Calculated properties

Task: estimate the transition-state theory on r²SCAN+rVV10 (no better than guessing on published processes) result for the initial uptake of dicobalt hexacarbonyl tert-butylacetylene with no inhibitor on bare Co(0001) versus amorphous SiO2 with 4.1 OH per nm² (precursor at 10 Pa) (remark: this method missed its lab check on sticking probabilities; first steps on ideal surfaces, not a film's selectivity; one patch of a glass that a learned potential made; the limits are for a further step that takes 1 s or no time; the slab has a lower form; this approach missed its lab check on selectivity; uptake on Co(0001) may be too high; uptake on SiO2 is rough).
Answer: lower limit of log10 of the uptake rate on Co(0001) over that on SiO2 (150 °C) 12.2 and upper limit of log10 of the uptake rate on Co(0001) over that on SiO2 (150 °C) 13.6